First-principles data

Within HSE06, interstitial C near the SiO$_{2}$ interfaces with the +c and −c polar faces of 4H-SiC (interface model 3) (0.9 Å into the amorphous SiO2 from interface 1, the Si face, (0001), of 4H-SiC against SiO2, bonded to 1 C + 1 H at charge +2, bonded to 1 C + 1 H + 1 Si at charge -2) (remark: one site in one model; the defect moves or rebonds away from this site; this method missed its lab check; includes rebonding) is found to have a vertical level above valence band of 4H-SiC (charge +1 to 0) of 2.39 eV, a relaxation energy after the vertical transition (charge +1 to 0) of 1.40 eV and a mass-weighted displacement ΔQ between the charge states (+1/0) of 3.4 amu^½ Å.